Q: What does RPBE//rev-vdW-DF2 give for the reaction CH$_3$CH$_2$OH* → CH$_2$CH$_2$OH* + H* on Ru(0001) precovered with 1.3 DMPD per nm² (1.59 nm² cell, dmpd: 2,4-dimethylpentadienyl) (remark: the clean surface's cell may differ in width)?
A: The energy of the transition state less that on the clean surface, both relative to the gas is 0.27 eV.